Simulation summary

| crystal | case | method | remark | result |
|---|---|---|---|---|
| clean Ta-terminated θ-TaN(0001) surface with an adsorbed Ru_5 cluster | lowest total energy among the structures sampled, no cluster-surface reaction | r²SCAN+rVV10 | this method missed its lab check; a larger cell may hold a lower, longer shape; the program warned about an electronic state; the slab's magnetism may be an artefact | binding energy per atom against isolated adatoms (positive if bound) -0.26 eV; energy to detach one atom as an isolated adatom -0.18 eV; energy per atom relative to the bulk metal -0.05 eV; binding energy per atom against free atoms (positive if bound) 6.72 eV; energy to split into adsorbed clusters of 3 and 2 atoms -0.25 eV |
| 4-atom Ag cluster on a single sheet of h-BN | lowest total energy among the structures sampled, no cluster-surface reaction | DFT (PBEsol) | the same calculation in r2SCAN+rVV10 missed its lab check; a cluster changed between flat and heaped in this method | binding energy per atom against isolated adatoms (positive if bound) 1.35 eV; energy to detach one atom as an isolated adatom 2.18 eV; energy per atom relative to the bulk metal 1.61 eV; binding energy per atom against free atoms (positive if bound) 1.48 eV; energy to split into adsorbed clusters of 2 and 2 atoms 1.17 eV |
| Rh_3 cluster on the bare CoSi$_{2}$(111) surface, Si-Co-Si trilayer termination | lowest energy found, reactions with the surface allowed | r²SCAN+rVV10 | this method missed its lab check; it reacts with the surface, and a lower structure may well be missing | binding energy per atom against isolated adatoms (positive if bound) -0.78 eV; energy per atom relative to the bulk metal -0.10 eV; binding energy per atom against free atoms (positive if bound) 5.88 eV |
| a 6-atom Sb cluster on Ti(0001) | lowest form found, unreacted with the surface | RPBE | the same calculation in r2SCAN+rVV10 missed its lab check; a larger cell may hold a lower, longer shape; the slab's magnetism may be an artefact; a cluster changed between flat and heaped in this method | binding energy per atom against isolated adatoms (positive if bound) -0.12 eV; binding energy per atom against free atoms (positive if bound) 3.84 eV; energy to split into adsorbed clusters of 4 and 2 atoms -0.24 eV; energy to split into adsorbed clusters of 3 and 3 atoms -0.32 eV |